First-principles data

crystal & symmetry & theory & result \\
\hline
triclinic CdGe$_2$O$_5$ & P$\bar{1}$ & DFT (r2SCAN) & DOS effective mass of electrons m$_{de}$ 0.27 m_e; electron effective mass in the lightest direction 0.25 m_e; maximum directional electron effective mass 0.29 m_e; energy separation to the next conduction band at the CBM 3.53 eV; density of states effective mass of holes m$_{dh}$ 7.14 m_e; smallest principal effective mass of holes 2.86 m_e \\
AgFeSe2 & Pna21 & r2SCAN+rVV10 & DOS effective mass of electrons m$_{de}$ 6.58 m_e; electron effective mass in the lightest direction 2.49 m_e; maximum directional electron effective mass 7.37 m_e; energy separation to the next conduction band at the CBM 0.02 eV; density of states effective mass of holes m$_{dh}$ 0.61 m_e; smallest principal effective mass of holes 0.41 m_e \\
tetragonal Ba$_8$HfSn$_7$O$_{24}$ & P4/mmm & DFT (r2SCAN) & DOS effective mass of electrons m$_{de}$ 0.24 m_e; electron effective mass in the lightest direction 0.24 m_e; maximum directional electron effective mass 0.26 m_e; energy separation to the next conduction band at the CBM 2.48 eV; density of states effective mass of holes m$_{dh}$ 6.03 m_e; smallest principal effective mass of holes 1.74 m_e \\
rhombohedral Sr$_3$BeO$_4$ & R$\bar{3}$c & DFT (r2SCAN) & DOS effective mass of electrons m$_{de}$ 0.48 m_e; electron effective mass in the lightest direction 0.37 m_e; maximum directional electron effective mass 0.57 m_e; energy separation to the next conduction band at the CBM 1.25 eV; density of states effective mass of holes m$_{dh}$ 4.50 m_e; smallest principal effective mass of holes 1.88 m_e \\
YAlS3 & Ama2 & r2SCAN+rVV10 & DOS effective mass of electrons m$_{de}$ 1.18 m_e; electron effective mass in the lightest direction 0.31 m_e; maximum directional electron effective mass 3.71 m_e; energy separation to the next conduction band at the CBM 0.14 eV; density of states effective mass of holes m$_{dh}$ 3.86 m_e; smallest principal effective mass of holes 0.90 m_e \\
α-SbBr$_3$ & - & r2SCAN+D3 & DOS effective mass of electrons m$_{de}$ 1.347 m_e; electron effective mass in the lightest direction 0.527 m_e; maximum directional electron effective mass 2.025 m_e; energy separation to the next conduction band at the CBM 0.00 eV; density of states effective mass of holes m$_{dh}$ 7.197 m_e; smallest principal effective mass of holes 1.908 m_e \\
monoclinic MoO$_3$ & Cm & r2SCAN+D4 & DOS effective mass of electrons m$_{de}$ 2.58 m_e; minimum energy separation to the next conduction band for states near the CBM 1.71 eV; electron effective mass in the lightest direction 0.54 m_e; energy separation to the next conduction band at the CBM 1.88 eV; density of states effective mass of holes m$_{dh}$ 5.00 m_e; minimum splitting between the top two valence bands near the VBM 0.76 eV \\
triclinic NbSeS$_2$ & P$\bar{1}$ & r2SCAN+rVV10 & DOS effective mass of electrons m$_{de}$ 1.18 m_e; electron effective mass in the lightest direction 0.37 m_e; maximum directional electron effective mass 3.17 m_e; energy separation to the next conduction band at the CBM 0.24 eV; density of states effective mass of holes m$_{dh}$ 2.44 m_e; smallest principal effective mass of holes 0.58 m_e \\